DFT results

Within r²SCAN+rVV10, the reaction O-H* + SiMe(OMe)3 → O-SiMe(OMe)2* + MeOH (first ligand exchange) on hydroxylated α-Al2O3(0001), with 15.3 bridging OH per nm² (1.37 nm² cell) is found to have a length of the new silicon–oxygen bond in the reaction product of 1.61 Å.

Within r²SCAN+rVV10, the reaction O-H* + SiF4 → O-SiF3* + HF (first ligand exchange) on α-cristobalite SiO2(101) with 4.9 single silanols per nm² (1.63 nm² cell) is found to have a length of the new silicon–oxygen bond in the reaction product of 1.58 Å and a length of the new hydrogen–oxygen bond in the reaction product of 0.96 Å.